Calculated properties

compound	symmetry	method	hull distance [meV atom⁻¹]	cohesive energy Ec [eV/atom]	mass per unit volume [g/cm3]	DFT+SOC formation energy [eV/atom]
Se6 Sr2 Tl3 U1	C2/m	r2SCAN+rVV10	0.0	4.16	6.76	-1.367
AgTeO3	P21/c	r2SCAN	0.0	3.53	6.85	-0.785